Computed values

DFT (r2SCAN) gives YFe3 (P63/mmc) a highest mode slope of 4.5 cm-1/GPa, a highest mode Gruneisen parameter of 1.66, a least Gruneisen parameter of modes from 50 cm-1 of 0.53 and a bulk modulus of 106 GPa.
DFT (r2SCAN) gives K2PdF6 (P-3m1) a highest mode slope of 6.0 cm-1/GPa, a highest mode Gruneisen parameter of 0.33, a least Gruneisen parameter of modes from 50 cm-1 of 0.18 and a bulk modulus of 32 GPa.